Simulation summary

compound  space group  system  method  phonon-limited electrical resistivity at 300 K (r2SCAN, including any spin-orbit correction) [uOhm cm]  electron MFP at 300 K (r²SCAN, incl. SOC correction if any) [nm]
ZrRh2Cu  Fm-3m  spin-orbit: if heavy  phonons alone in r2SCAN, at 300 K  36.52  3.6